r²SCAN run on BAs (space group F-43m), non-dissociated 60° dislocation, Burgers vector 1/2⟨110⟩, line along ⟨110⟩, glide plane (111), core structure: glide set, with a 5/7 ring and a single period, dipole array with cores 17 Å apart (remark: not checked against measurements; the cell has little or no gap, so it may not be converged) finished: smallest B-As bond distance at the As core of the dislocation = 1.99 Å, length of the most extended boron–arsenic bond at the arsenic core = 2.39 Å, As-As bond length at the As core = 2.44 Å